Simulation summary

## ScRuGa in P-62m, neutral Ru-on-Ga antisite (next to 3 Ru and 6 Sc), 27-atom cell
rev-vdW-DF2 results
density of electronic states g(E) within roughly 0.4 eV on either side of the Fermi level: 0.610 states/eV per atom

## ScS in P63/mmc, tungsten at the scandium position, 1 out of 16
optB88-vdW results
remark: doubtful: it includes the strain energy of another functional's geometry
substitution energy: 5.1 eV

## PdCoNiRhO6 in R3
vdW-DF2 results
magnetic moment: 0.2 μB per atom

## NbRh2Pt in P4/mmm, neutral platinum vacancy, 32 atoms/cell
HSE06 results
density of electronic states g(E) within roughly 0.4 eV on either side of the Fermi level: 0.455 states/eV per atom

## Ta3WC3 in R3m
r2SCAN+SOC results
computed energy gap: 0.0 eV

## Ti2V3Fe in R-3m
r2SCAN results
a: 5.029 Å
c-axis lattice parameter: 11.52 Å

## InGaSSe in R3m, germanium at the gallium position (next to 1 In and 3 Se), 1 out of 8
M05-2X results
remark: doubtful
computed largest gap near EF: 0.773 eV
M_tot per cell: 0.500 Bohr magnetons
largest on-site spin moment: 0.114 Bohr magnetons

## Ga4AlAsSb4 in R3m, lead at the aluminum position, 1 out of 4
r2SCAN results
density of electronic states g(E) within roughly 0.4 eV on either side of the Fermi level: 0.097 states/eV per atom

## SrTl3 in Pm-3m, (111) surface, 8.4 Å film
HSE06 results
remark: doubtful: it includes the strain energy of another functional's geometry
specific surface energy: 0.4 J/m2

## InGa5NP4As in R3
GFN1-xTB (tight binding) results
volume: 21 Å3/atom

## MnPtPd2 in P4/mmm, cobalt at the manganese position, 1 out of 8
PBEsol+DMFT results
largest long-lived d-shell local moment in the paramagnetic state: 4.034 Bohr magnetons
maximum instantaneous local moment of a d shell: 4.125 Bohr magnetons

## Zr2ZnN in R-3m, hafnium at the zirconium position, 1 out of 14
r2SCAN results
density of electronic states g(E) within roughly 0.4 eV on either side of the Fermi level: 0.434 states/eV per atom

## In3Ga3N5As in P3m1, C substituting for N (site 2 of 5), 1 in 20
PBEsol results
substitution energy: 2.2 eV

## CsSnBi in P63mc, (10-10) surface, 4.0 Å film
r2SCAN results
specific surface energy: 0.3 J/m2

## PtCu3 in R-3m, (11-20) surface, 6.6 Å film
N12 results
remark: doubtful: it includes the strain energy of another functional's geometry
specific surface energy: 1.8 J/m2

## Ti2TaNbC3 in R3m, (11-20) facet, 7.7 Å thin film
BLYP results
E_vac − EF: 2.9 eV

## wolframite-type ScTaO4, gadolinium at the scandium position, 1 out of 4
DD-r2SCANH results
computed largest gap near EF: 6.536 eV
computed energy of the lowest unoccupied state relative to the highest occupied state: 6.536 eV
M_tot per cell: 7 Bohr magnetons
largest on-site spin moment: 6.797 Bohr magnetons

## Ti4RuNi3 in P4/mmm, molybdenum at the ruthenium position, 1 out of 4
PBEsol results
density of electronic states g(E) within roughly 0.4 eV on either side of the Fermi level: 1.164 states/eV per atom

## Ta2PdAl3 in P63/mmc, (10-10) facet, 4.5 Å thin film
r2SCAN+SOC results
remark: doubtful: it includes the strain energy of another functional's geometry
specific surface energy: 2.3 J/m2

## WCoPt2 in I4/mmm
r2SCAN+rVV10 results
density of electronic states g(E) within roughly 0.4 eV on either side of the Fermi level: 0.926 states/eV per atom
near-EF spin polarization: -39.97 %
largest on-site spin moment: 1.647 Bohr magnetons

## K2Po in Fm-3m, (111) facet, 4.8 Å thin film
WC results
computed energy gap: 1.7 eV

## TaW2Mo4 in Cm
PBEsol results
minimum optical phonon frequency ω_min at the Γ point (imaginary modes negative): 112.4 cm^-1

## LaPt, (110)-oriented film, thickness ~13 Å, Sc replacing the outermost La atoms
PBEsol+SOC results
E_vac − EF: 4.1 eV

## Ba3Ag4Sn2 in C2/m, (110) surface, 8.9 Å film
MS-PBEl results
density of electronic states g(E) within roughly 0.2 eV on either side of the Fermi level: 0.761 states/eV per atom

## Hf2ZnSi in P21/m
HSE06 results
density of electronic states g(E) within roughly 0.2 eV on either side of the Fermi level: 0.414 states/eV per atom

## CrPS3Te in C2/m, 2D form, 1 ML
LDA results
VBM depth below vacuum: 5.7 eV

## Mo2RhPt in Pmm2, neutral platinum vacancy, 32 atoms/cell
PBEsol results
density of electronic states g(E) within roughly 0.4 eV on either side of the Fermi level: 0.730 states/eV per atom

## YFe2Ge2 in I4/mmm, cobalt at the iron position, 1 out of 10
PBEsol results
a: 3.950 Å
c-axis lattice parameter: 9.906 Å
average distance from the dopant site to its 4 nearest neighbors: 2.301 Å
relative change in mean atomic volume: -0.134 %

## ordered PtS0.75Te1.25 in P3m1
r2SCAN+rVV10 results
density of electronic states g(E) within roughly 0.4 eV on either side of the Fermi level: 0.320 states/eV per atom

## In7As2Sb5 in C2/m, Sn substituting for As, 1 in 6
PBEsol results
remark: doubtful: it relaxed to a cell whose proportions differ from the given one's by over 8%
density of electronic states g(E) within roughly 0.4 eV on either side of the Fermi level: 0.535 states/eV per atom

## YB2C in Pbam, (010) facet, 10.2 Å thin film
r2SCAN results
density of electronic states g(E) within roughly 0.2 eV on either side of the Fermi level: 0.241 states/eV per atom

## Ag3AsS4 in I-42m
HSE06 results
computed largest gap near EF: 1.603 eV
computed energy of the lowest unoccupied state relative to the highest occupied state: 1.603 eV